| compound | system | method | remark | result |
|---|---|---|---|---|
| otherwise bare GaN(11-20) | reaction NH3(g) + H* → NH2* + H2(g) (exchange with a surface group; the molecule's H atom bonds to the surface group's H atom, and the rest of the molecule stays on the surface) at a surface Ga atom, 1.14 nm² slab cell | HSE06-D3(BJ)//r2SCAN+rVV10 | not checked against measurements; a higher saddle may lie on the way; the barrier may be largely the molecule's release from another site; the saddle covers only a later part of the step; the saddle covers only part of the step | barrier for the back reaction of the adsorbed products 0.06 eV |
| V_O defect in the interface region of HfSiO4 on Si(001) | 2.7 Å into the amorphous HfSiO4 from interface 1, the upper (001) face of Si against HfSiO4, total charge 0, reaction: the O vacancy + H2 → 2 H on its cations | RPBE | one path at one site in one model; the end differs between HSE06 and r2SCAN; not checked against measurements | reverse activation energy 1.00 eV; reaction energy -0.26 eV |
| bare (10-10) surface of AlN | etch step *AlBr + HBr(g) → *AlBr-Br + H (on 1 N), where Br is shared with Al (HBr splitting its H-Br bond; once the site has reacted with 1 HBr), periodic slab with a lateral area of 0.93 nm² | RPBE//r2SCAN+rVV10 | not checked against measurements; a barrierless path may exist; the molecule first splits at other atoms; the product isn't quite the equation's | back-reaction barrier from an intermediate 2.39 eV |
| bare InAs(110) surface | etch step *InBr + Br2(g) → *InBr-Br + Br (on 1 As), where Br is shared with In (Br2 splitting its Br-Br bond; once the site has reacted with 1 Br2), lateral cell area of 1.57 nm² | RPBE//r2SCAN+rVV10 | not checked against measurements; a barrierless path may exist; a higher saddle may lie on the way; a lower path may exist; other bonds change too; the product isn't quite the equation's; the saddle covers only a later part of the step; the saddle covers only part of the step | reverse activation energy 0.03 eV |
| Ge(100)-(2×1):F with one F per dimer atom | etch step (*Ge)GeF3 + H2O(g) → *GeH + GeF3(OH)(g) (H2O breaking the last Ge-Ge back bond; once the site has reacted with 2 F2), periodic slab with a lateral area of 1.28 nm² | RPBE//r2SCAN+rVV10 | r2SCAN+rVV10 missed its lab check on barriers; a barrierless path may exist; a higher saddle may lie on the way; may include the relief of strain in an etched pit; other bonds change too; the saddle covers only a later part of the step; the saddle covers only part of the step | transition-state energy relative to the adsorbed products 0.56 eV |
| bare α-quartz SiO2(0001), closed by siloxane bridges | reaction ZrCp(NMe2)3 → Zr(C5H5)(NMe2)2* + NMe2* (dissociative adsorption), 1.44 nm² cell | rev-vdW-DF2//r2SCAN+rVV10 | r2SCAN+rVV10 missed its lab check on barriers; another bond may react more easily; may be largely strain; the saddle may be that of another motion | activation energy of the back reaction from an intermediate 0.06 eV |
| clean W(110) | reaction NMe2* + H* → HNMe2 (ligand's removal by adsorbed hydrogen; following HNMe2 → NMe2* + H*), 1.13 nm² slab cell | rev-vdW-DF2//r2SCAN+rVV10 | not checked against measurements; its electronic state is in doubt | barrier for the back reaction of the adsorbed products 0.81 eV |
| clean hexagonal La2O3(0001) | etch step COF2(g) → COF (on 1 La and 1 O) + F (on 3 La), with the surface's La-O formed (COF2 breaking its C-F bond), periodic slab with a lateral area of 1.20 nm² | HSE06-D3(BJ)//r2SCAN+rVV10 | not checked against measurements; the path starts from an adduct; the saddle covers only a later part of the step; the saddle covers only part of the step | reverse activation energy 0.70 eV |
| amorphous InGaZnO4 with 6.9 OH groups per square nanometer | reaction O-H* + Ta(NMe2)5 → O-Ta(NMe2)4* + HNMe2 (first ligand exchange), 1.16 nm² slab cell | RPBE//r2SCAN+rVV10 | r2SCAN+rVV10 missed its lab check on barriers; a barrierless path may exist; crowded by its periodic images; one patch of a glass that a learned potential made; other bonds change too; the saddle may be that of another motion | barrier for the back reaction of the adsorbed products 1.49 eV |
| near-interface Si dangling bond with three O neighbours in SiO2/Si(001) (model 3) | 3.6 Å into the amorphous SiO2 from interface 2, total charge 0, reaction: Si• + H2O → Si-OH + H | HISS | one path at one site in one model; the bonds that change differ from those named; the products have a lower arrangement; not checked against measurements | reverse activation energy 1.04 eV |
| an O vacancy near the interface of orthorhombic Hf0.5Zr0.5O2(100) on amorphous SiO2 | 1.8 Å into the amorphous SiO2 from interface 1, total charge 0, reaction: Si-Si + HF → Si-F + H-Si | HISS | one path at one site in one model; an end point may not be fully relaxed; may include a change elsewhere in the stack; the path dips below its end; the products have a lower arrangement; not checked against measurements | reverse activation energy 2.05 eV; reaction energy -0.24 eV |
| InF3 surface with (01-12) orientation | ligand transfer F* + SiCl4 → Cl* + SiFCl3, which hands Cl to a top In atom (originally bonded to 6 F; already with 2 Cl in place of as many F), lateral cell area of 1.17 nm² | ωB97M-V//r2SCAN+rVV10 | r2SCAN+rVV10 missed its lab check on barriers; a higher saddle may lie on the way; other bonds change too; the saddle covers only a later part of the step; the saddle covers only part of the step | E_TS − E_products(ads) 1.89 eV |
| Ge dangling bond (back-bonds to two Ge and one Si) near the interface of SiO2 on strain-relaxed Si0.25Ge0.75(001) | 0.5 Å into the Si0.25Ge0.75 from interface 2, total charge +1, reaction: Ge-H → bare Ge + H in a nearby bond | HISS | one path at one site in one model; the products have a lower arrangement; the same calculation in HSE06 missed its lab check | reverse activation energy 0.78 eV |
| a Si dangling bond (backed by three O) near the interface of SiO2 on Si0.75Ge0.25(110) strained to Si | 4.3 Å into the amorphous SiO2 from interface 2, total charge 0, reaction: Si-H + NH3 → Si-NH2 + H2 | DFT-r2SCAN | one path at one site in one model; an end point may not be fully relaxed; may include a change elsewhere in the stack; more than one step, with one saddle converged; the path dips below its end; not checked against measurements | reverse activation energy 1.55 eV |
| OH-terminated α-Al2O3(0001) (hydroxylated, 15.3 bridging groups per nm²) | etch step *Al + *OH + HF(g) + HF(g) → *Al-F + HF(g) + H2O(g) (HF turning OH into H2O, with a second HF as the proton's relay), lateral cell area of 1.37 nm² | rev-vdW-DF2//r2SCAN+rVV10 | not checked against measurements; a barrierless path may exist; a higher saddle may lie on the way; a lower path may exist; a surface atom is also pulled from its site; the saddle covers only a later part of the step; the saddle covers only part of the step | E_TS − E_products(ads) 0.65 eV |
| a-Si3N4 surface model with 4.3 NH2 sites and 4.3 NH sites per nm² | etch step (*N)2(*NH)Si(NH2) + HF(g) → (*N)2(*NH)SiF + NH3(g) (HF replacing NH2, with a neighbouring group of the surface as the proton's relay), four-coordinate Si site, Si-N = 1.71/1.71/1.81/1.85 Å in the initial state, 1.71 Å bond dissociates, 1.16 nm² periodic cell | rev-vdW-DF2//r2SCAN+rVV10 | r2SCAN+rVV10 missed its lab check on barriers; its edge-sharing tetrahedra may be unusually reactive; one patch of a glass that a learned potential made; one site of one small amorphous model; other bonds change too; the surface is metastable, as it has a lower form | transition-state energy relative to the adsorbed products 1.50 eV |
| SiO2 on Si0.5Ge0.5(001) strained to Si | Si dangling bond (backed by two Si and one Ge, a centre of the Pb family) near the interface, 0.9 Å into the Si0.5Ge0.5 from interface 1, total charge 0, reaction: Si-F + H2O → Si-OH + HF | r2SCAN+rVV10 | one path at one site in one model; not checked against measurements | reverse activation energy 0.93 eV |
| ScF3(100) (5-fold-coordinated site) | ligand transfer F* + HBr → Br* + HF, which hands Br to a top Sc atom (originally bonded to 5 F), lateral cell area of 1.62 nm² | HSE06-D3(BJ)//r2SCAN+rVV10 | r2SCAN+rVV10 missed its lab check on barriers; a higher saddle may lie on the way; a lower path may exist; the saddle covers only a later part of the step; the saddle covers only part of the step; the saddle may be that of another motion | E_TS − E_products(ads) 0.12 eV |